First-principles data

compound, space group, functional, Tc (aniso. Eliashberg) [K], lab value
tetragonal Nb₃Be₂, P4/mbm, anisotropic Eliashberg theory in PBEsol, 5.9, superconducting temperature 2.3 K (tetragonal)